We ran PET-MAD-S 1.6 (machine-learned potential) on monoclinic Hg7ZnAsTe7 in Cm (middle one of the dopant pairs) (remark: doubtful: the cell, or its vacuum, may be too small for this result) and found that its interaction energy of the pair (negative for attraction) is 0.206 eV.
We ran DFT-r2SCAN on monoclinic Ca2YCu9 in C2/m and found that its density of states within about 0.4 eV of the Fermi level is 0.481 states/eV per atom.
We ran DFT-PBEsol on the (110) face of tetragonal TaSe4 in P4/mcc (8.3 Å thick layer) (remark: doubtful) and found that its density of states within about 0.2 eV of the Fermi level is 0.409 states/eV per atom.
When the (11-20) surface of Ba4SiGe in R-3m (13.9 Å film) is calculated with DFT-r2SCAN, the work function is 2.4 eV.
When the (100) face of tetragonal Rb2TiCl4Br2 in I4/mmm (14.3 Å thick layer) is calculated with DFT-HSE06, the electron affinity is 4.4 eV.
When LiYPo2 in R-3m is calculated with PET-MAD-S 1.6 (machine-learned potential), the bulk modulus is 33 GPa.
When hexagonal Mg6ZnInGa in P-62c is calculated with DFT-HSE06, the density of states within about 0.4 eV of the Fermi level is 0.340 states/eV per atom and the energy of mixing from Mg6ZnGa2 and Mg6ZnIn2 in the P-62m structure is 4.000 meV/atom.
When O substituting for F in RhF3 in Fd-3m (1 in 24) is calculated with DFT-r2SCAN, the calculated widest gap near the Fermi level is 0.966 eV and the calculated gap between filled and empty levels is 0.966 eV.
We ran r2SCAN+D3(BJ) on orthorhombic AtCl3 in Cmc21 and found that its lattice constant a is 6.628 Å, its lattice constant b is 9.901 Å and its lattice constant c is 7.647 Å.
When C replacing N (C_N) (next to 3 Nb and 3 Ta) in trigonal TaNbVN3 in P3m1 (16.7% C doping) is calculated with WC, the density of states within about 0.4 eV of the Fermi level is 0.326 states/eV per atom.
When the (001) face of orthorhombic PdNi2B in Cmcm (13.3 Å thick layer) is calculated with DFT-HSE06, the calculated band gap is 0.0 eV.
We ran DFT-r2SCAN on the (111) face of cubic Rb2WBr6 in Fm-3m (6.0 Å thick layer) and found that its density of states within about 0.2 eV of the Fermi level is 1.351 states/eV per atom.
When the (010) face of monoclinic PbSnSSe in Cm (6.3 Å thick layer) is calculated with DFT-HSE06, the mean distance to the nearest neighbour is 2.584 Å, the distance between the film's outermost nuclei is 4.049 Å and the shortest distance between two atoms is 2.339 Å.
When FeCo3Pd2 in P-3m1 is calculated with DFT-r2SCAN, the net magnetic moment is 1.5 μB/atom.
We ran DFT-HSE06 on Pb replacing Cu (PbCu) in stannite Cu2HgSiTe4 in I-42m (sublattice concentration 1/10) and found that its calculated widest gap near the Fermi level is 0.626 eV and its calculated gap between filled and empty levels is 0.000 eV.
When monoclinic NaTaOCl4 in C2/m is calculated with HSE06+D3, the mean electron effective mass is 1.27 m_e.
When the (100) face of orthorhombic Rh2InP in Pmmn (7.1 Å thick layer) is calculated with DFT-r2SCAN, the mean distance to the nearest neighbour is 2.355 Å, the distance between the film's outermost nuclei is 5.366 Å and the shortest distance between two atoms is 2.198 Å.
We ran DFT-HSE06 on the (100) face of tetragonal TiGeO4 in I-4m2 (7.4 Å thick layer) and found that its electron affinity is 3.8 eV.
We ran DFT-r2SCAN on Zn replacing Cu (ZnCu) in cubic TiCoCuAl in F-43m (sublattice concentration 1/8) and found that its substitution energy is 0.1 eV.
When monoclinic Li3Nb2VCo3Al3 in Cc is calculated with DFT-r2SCAN, the density is 5.514 g/cm³, the mean distance to the nearest neighbour is 2.455 Å, the lattice constant a is 7.284 Å, the lattice constant b is 12.51 Å, the lattice constant c is 7.253 Å and the β of the conventional cell is 110.0 °.
When tetragonal MgPt12Ga3 in P4/mmm is calculated with DFT-r2SCAN, the density of states within about 0.4 eV of the Fermi level is 0.606 states/eV per atom.
When Al replacing Sn (AlSn) (site 2 of 4) in a sheet of HfSn4SSe9 (12.5% Al doping) is calculated with DFT (LDA) (remark: doubtful), the net spin moment of the cell is 0.000 μB and the largest spin moment on one atom is 0.000 μB.
When KNbO3 in Amm2 is calculated with DFT-HSE06, the calculated widest gap near the Fermi level is 3.421 eV and the calculated gap between filled and empty levels is 3.421 eV.
When a neutral Sn vacancy (VSn) (next to 3 S) in rhombohedral Sn2SSe in R3m (calculated in a cell of 28 atoms) is calculated with DFT-HSE06, the calculated widest gap near the Fermi level is 0.698 eV and the calculated gap between filled and empty levels is 0.000 eV.